TiSiO₄ [F-43m, cubic] by PBE0 -> calculated smallest direct gap 6.746 eV
MgCdS2 [P3m1], -3% uniaxial strain along [11-20] by PBEsol -> static permittivity 7.9
lead titanium hafnium oxide Pb₂TiHfO₆ [P4/mmm, tetragonal] by SevenNet-l3i5 (machine-learned potential) -> volume 13.4 Å³ per atom
Si₂P₂O [Cmc2₁, orthorhombic], +2% biaxial strain parallel to (001) by MACE-MPA-0 (machine-learned potential) -> volume 19.5 Å³ per atom
Ga2TeSe [P-6m2], +1% uniaxial strain along [11-20] by PET-OMAD-S+D3(BJ) (machine-learned potential) -> volume 25.6 Å³ per atom
cubic SrTiO₃, uniaxial strain ∥ [110]: +2% by PBE -> calculated smallest direct gap 2.096 eV [experimental value: unstrained SrTiO3 (cubic perovskite, Pm-3m): smallest direct gap = 3.75 eV]
tantalum niobium carbide TaNbC [P3m1, trigonal] by PET-OMAD-S (machine-learned potential) -> shear modulus (Hill average) 91.03 GPa, Young's modulus (Hill average) 238.5 GPa, elastic constant C11 384.7 GPa, elastic constant C12 107.4 GPa, elastic constant C13 131.2 GPa, elastic constant C33 372.8 GPa
Sn4Se3S [Pm-3m] by LDA -> volume 25.0 Å³ per atom